| Crystal | Space group | Case | Method | HSE06-D4 E_ad of N [eV] | HSE06-D4 E_ad of O [eV] | HSE06+D4 adsorption energy difference (N minus O) [eV] |
|---|---|---|---|---|---|---|
| Ni₅CuZn₂N (nickel copper zinc nitride) | P4/mmm | (001) face, slab: large | the study of adsorption in HSE06+D4 (starting from r2SCAN's structures) | -1.58 | -0.69 | -0.88 |